Computed values

1. B₂PSb (space group R3m), under uniaxial strain of +1% in the [0001] direction: TASK calculated band-gap energy 0.5 eV
2. In₅Cu intermetallic (space group P-3m1): LDA (VWN) electronic DOS in a window of about ±0.2 eV centered on the Fermi energy 0.438 states/eV per atom